| crystal | symmetry | functional | result |
|---|---|---|---|
| Pd8ZnIn2 | C2/m | r2SCAN meta-GGA | EFG tensor eigenvalue V_zz for Zn -1.57 ×10²¹ V/m²; asymmetry parameter of the electric field gradient at Zn 0.80; abs(C_Q) for Zn 4.64 MHz; maximum zinc nuclear quadrupole resonance (NQR) frequency 1.27 MHz; EFG tensor eigenvalue V_zz for In -4.85 ×10²¹ V/m²; asymmetry parameter of the electric field gradient at In 0.40 |
| LaTi4(PO4)6 | No. 1 | r2SCAN+U | ρ_calc 3.30 g/cm³ |
| Sc4IrPd3 | No. 123 | r2SCAN meta-GGA | real relative permittivity (n² − k²) at 633 nm -4.3; ε″(633 nm) 7.9 |
| Cs4Cd2PbGe | Amm2 | r2SCAN meta-GGA | number of 5p electrons per cesium atom in filled states 6.0; mean energy of the filled cesium 5p states measured from the valence band edge -10.35 eV; number of 4d electrons per cadmium atom in filled states 10; mean energy of the filled cadmium 4d states measured from the valence band edge -8.87 eV; number of 6s electrons per lead atom in filled states 1.8; mean energy of the filled lead 6s states measured from the valence band edge -7.89 eV |